At the HSE06 defect energies with mass action level, MoS2 with 5% WS2, doped with 10^20.6 cm⁻³ Ta, grown at 900 °C with anion share 0.85 and 10^−4 bar of hydrogen, annealed at 675 °C (remark: hydrogen from H2 or its compound with the anion, whichever gives it the lower chemical potential; an upper limit) shows a base-10 logarithm of the compensating charge per cubic centimeter of 12.

According to DFT-r2SCAN, InTiO2(AsO4) (space group P-1) has a mass density of 4.84 g/cc, an energy relative to competing phases of 72 meV atom⁻¹ and an E_coh per atom of 5.10 eV/atom.

According to DFT-PBE, Be2IrB2 (space group I4/mmm) has a magnetic moment per atom of 0.00 μ_B/atom.

According to DFT-HSE06, IrTlS2 (space group R-3m) has a computed Eg (direct) of 1.33 eV.